Crystal  Symmetry  Case  Method  Remark  Result  lab value
LaIn2  P6/mmm  -  DFT-PBEsol  -  density 7.551 g/cm³; mean distance to the nearest neighbour 3.065 Å; lattice constant a 4.983 Å; lattice constant c 3.768 Å; mean distance from the La site to its 14 nearest neighbours 3.486 Å  -
SnGe4Si7  P3m1  -  rSCAN  doubtful: it includes the strain energy of another functional's geometry  formation energy 0.06 eV/atom  -
Ca3InNSb2  Immm  -  MS1  -  density of states within about 0.2 eV of the Fermi level 0.109 states/eV per atom  -
WVS3Se  P3m1  -  r2SCAN+D3(BJ)  -  elastic constant C13 9.94 GPa; elastic constant C33 51.55 GPa; elastic constant C44 14.62 GPa; largest spin moment on one atom 0.966 μB; Poisson's ratio (Hill average) 0.222  -
Kr  Im-3m  external pressure of 3 GPa  HSE06+D3  -  computed smallest direct gap 8.916 eV  Kr (solid, Fm-3m) at ambient pressure: band gap 11.6 eV (single crystal)
IrMnMoGe  F-43m  under uniaxial strain of +1% in the [001] direction  DFT-PBEsol  doubtful  volume 13.7 Å³/atom  -
La2AlSi  Amm2  -  PET-OMat-S (machine-learned potential)  without LO-TO splitting  highest zone-center phonon 323 cm-1  -
Ru9Ni  P-6m2  -  DFT-HSE06  -  density of states within about 0.2 eV of the Fermi level 0.588 states/eV per atom  -